Simulation summary

r2SCAN+rVV10 gives the reaction NiI2* → Ni vacancy + NiI2(g) at a top Ni atom (originally bonded to 5 F) on NiF₂ (110) (1.20 nm² slab cell) (remark: not checked against measurements) an etch product desorption energy of 3.54 eV. rev-vdW-DF2//r2SCAN+rVV10 predicts that the reaction Hf(acac)4* → Hf vacancy + Hf(acac)4(g) at a top Hf atom (originally bonded to 6 F; already out on the surface, 6.3 Å from its lattice site) on fluorinated monoclinic HfO2(-111), with 18.3 F per nm² (in a rebuilt form of the surface, 1.31 nm² cell) (remark: not checked against measurements; a state may be metastable; crowded by its periodic images; the surface has many rebuilt forms, and lower ones may exist; the surface is metastable, as it has a lower form) has an etch product desorption energy of 2.90 eV. r2SCAN+rVV10 gives the reaction Zr(CF3COO)4* → Zr(CF3COO)4(g) at the added Zr atom (originally bonded to 6 F) on β-ZrF4(100) with one added ZrF4 unit (1.54 nm² cell) (remark: not checked against measurements; a state may be metastable) an etch product desorption energy of 3.66 eV. rev-vdW-DF2//r2SCAN+rVV10 predicts that the reaction HfCl2* + 2 F* → Hf vacancy + HfF2Cl2(g) at a top Hf atom (originally bonded to 6 F) on HfF₄ (1̄11) (1.78 nm² slab cell) (remark: not checked against measurements) has an etch product desorption energy of 2.30 eV. ωB97M-V//r2SCAN+rVV10 predicts that the reaction Pb(PMe3)* + 2 F* → Pb vacancy + PbF2(PMe3)(g) at a top Pb atom (originally bonded to 7 F) on β-phase PbF₂(111) (1.35 nm² slab cell) (remark: not checked against measurements; the vacancy's form may be peculiar to r2SCAN+rVV10) has an etch product desorption energy of 2.60 eV. ωB97M-V//r2SCAN+rVV10 predicts that the reaction Ga(PMe3)2* + 3 F* → Ga vacancy + GaF3(PMe3)2(g) at a top Ga atom (originally bonded to 5 F) on amorphous GaF₃ (1.39 nm² slab cell) (remark: not checked against measurements; one site of one small amorphous model) has an etch product desorption energy of 4.15 eV. rev-vdW-DF2//r2SCAN+rVV10 gives the reaction Al(CF3COO)3* → Al vacancy + Al(CF3COO)3(g) at a top Al atom (originally bonded to 5 F) on α-AlF₃(011̄2), five-coordinated site (1.92 nm² slab cell) (remark: not checked against measurements; a state may be metastable) an etch product desorption energy of 4.46 eV. rev-vdW-DF2//r2SCAN+rVV10 gives the reaction Cu(NH3)* + Cl* → Cu vacancy + CuCl(NH3)(g) at a top Cu atom (originally bonded to 3 Cl) on CuCl(110) (1.60 nm² cell) (remark: not checked against measurements; the whole slab distorted, so it may not be the real surface) an etch product desorption energy of 1.54 eV. ωB97M-V//r2SCAN+rVV10 predicts that the reaction LaI2* + Cl* → La vacancy + LaClI2(g) at a top La atom (originally bonded to 8 Cl) on LaCl₃ (101̄0) (1.96 nm² slab cell) (remark: not checked against measurements) has an etch product desorption energy of 5.62 eV. r2SCAN+rVV10 predicts that the reaction Ti(Me2amd)* + 3 F* → Ti vacancy + TiF3(Me2amd)(g) (Me2amd = N,N'-dimethylacetamidinate) at a top Ti atom (originally bonded to 4 O and 2 F) on (101) facet of anatase TiO₂, fluorinated with 10.3 F per nm² (1.16 nm² slab cell) (remark: not checked against measurements) has an etch product desorption energy of 3.73 eV. r2SCAN+rVV10 predicts that the reaction Al(OH)3* → Al vacancy + Al(OH)3(g) at a top Al atom (originally bonded to 3 F and 3 O) on α-Al₂O₃(0001) slab with a fluorinated surface holding 10.2 F per nm² (on a reconstructed surface, cell area 1.37 nm²) (remark: not checked against measurements; a state may be metastable; the surface has many rebuilt forms, and lower ones may exist) has an etch product desorption energy of 6.35 eV. r2SCAN+rVV10 predicts that the reaction Y(PMe3)* + 3 F* → Y vacancy + YF3(PMe3)(g) at a top Y atom (originally bonded to 3 O and 3 F) on fluorinated bixbyite Y2O3(111), with 3.1 F per nm² (1.94 nm² cell) (remark: not checked against measurements; a state may be metastable) has an etch product desorption energy of 8.23 eV. HSE06-D3(BJ)//r2SCAN+rVV10 gives the reaction NiCl2(py)* + 2 H* (on O) → Ni vacancy holding 2 H + NiCl2(py)(g) (py = pyridine) at a top Ni atom (originally bonded to 5 O) on bare NiO(100) (1.38 nm² cell) (remark: not checked against measurements) an etch product desorption energy of 3.21 eV. HSE06-D3(BJ)//r2SCAN+rVV10 predicts that the reaction CoBr2* → CoBr2(g) at the added Co atom (originally bonded to 4 Cl) on CoCl₂(101̄4) with a single CoCl₂ unit added (1.49 nm² slab cell) (remark: not checked against measurements) has an etch product desorption energy of 1.38 eV.